{"compound": "Sr2ReCdO6", "space_group": "Fm-3m", "method": "SevenNet-l3i5 (machine-learned potential)", "volume per atom [Å3/atom]": 14.4}